First-principles data

Q: What does HSE06-D3(BJ)//r2SCAN+rVV10 give for the etch step (*O)2Si(OH)2 + FNO(g) → (*O)2SiF(OH) + OH(NO)(g) (FNO replacing OH) on hydroxylated α-quartz SiO2(0001) with 9.7 geminal silanols per nm² (1.44 nm² supercell) (remark: not checked against measurements)?
A: The adsorption energy before reaction (negative if bound) is -0.19 eV, the energy of reaction between the separated reactants and the separated products is -0.26 eV, the minimum ΔE_rxn over the sites sampled (separated reactants → separated products) is -0.35 eV, the E(adsorbed products) − E(separated reactants) is -0.62 eV and the desorption energy of the gaseous reaction product is 0.36 eV.

Task: estimate the r2SCAN+rVV10//rev-vdW-DF2 result for the reaction Mo((CH3)3CN)2(N(CH3)2)2* → Mo((CH3)3CN)(N(CH3)2)2* + (CH3)3CN* on Mo(111) (remark: this method puts whole depositions too far uphill).
Answer: ΔrE for separately adsorbed species -1.60 eV

Q: What does r2SCAN+rVV10 give for an inhibitor layer of trimethoxy(propyl)silane (bound by Si(nPr)(OMe)3 + H* → SiC5H13O2* + CH4O) on amorphous TiO2 with 4.1 OH per nm² (1.46 nm² cell, 0.7 molecules per nm²) (remark: one patch of a glass that a learned potential made; sensitive to the site)?
A: The mean Si-O bond length to the surface is 1.61 Å, the mean O-Ti bond length to the surface is 2.23 Å, the Bader charge of the largest adsorbed moiety of a molecule, averaged over the molecules is 0.90 e and the difference in cell dipole moment, inhibited minus uninhibited surface (positive if its positive end points outward) is 0.38 e Å.

Q: What does r2SCAN give for Ge dangling-bond defect of the Ge_2O≡Ge type near the interface of HfO2 on Ge(001) (0.4 Å into the Ge from interface 2, the lower (001) face of Ge against HfO2, total charge +1, reaction: Ge-H + H in a bond of the channel → bare Ge + H2) (remark: one path at one site in one model; an end point may not be fully relaxed; may include a change elsewhere in the stack; more than one step, with one saddle converged; the path dips below its end; only H's modes are counted, with one too many at the saddle; not checked against measurements)?
A: The forward-barrier shift from zero-point motion with hydrogen is -0.035 eV, the ΔE_ZPE‡ (forward, D) is -0.024 eV, the ΔZPE‡_rev (H) is -0.030 eV, the zero-point energy correction to the reverse barrier for deuterium is -0.021 eV, the ZPE(final state) − ZPE(initial state), H isotope is -0.004 eV and the ZPE correction to ΔE_rxn with D in place of H is -0.003 eV.

Q: What does HSE06 give for a tantalum substitutional on indium (TaIn) in zinc blende InAs (F-43m) (defect charge of +2) (remark: from a small supercell, whose images affect the defect strongly)?
A: The on-site IFC of Ta (isotropic) is 16.4 eV/Å².

Q: What does DD-PBE0 on HSE06 geometries give for a carbon–vacancy defect pair (CO–VO) in corundum (Al2O3) (charge -1, spin 1/2, about C1 symmetry, nucleus: Al with 4 O at 1.82 to 2.04 Å and 1 C at 1.88 Å, 3.63 Å from the atom with the most spin)?
A: The ²⁷Al quadrupolar coupling constant is -18.1 MHz and the atomic spin population (Voronoi partitioning) is 0.028 electrons.

Q: What does ωB97M-V//ωB97X-D3(BJ) give for the gas-phase dissociation MoO2MeCl → Mo(O)MeCl + O (remark: not checked against measurements; unsure, as CCSD(T) disagrees)?
A: The BDE(0 K) is 6.16 eV.

Q: What does r2SCAN+rVV10//rev-vdW-DF2 give for the elementary step CH3C(C)C(CH2)O* + O* → CH3C(C)C(CH)O* + OH* on Ru(0001) (remark: the same calculation in rev-vdW-DF2 missed its lab check)?
A: The activation energy Ea (reference: reactants adsorbed separately) is 2.05 eV.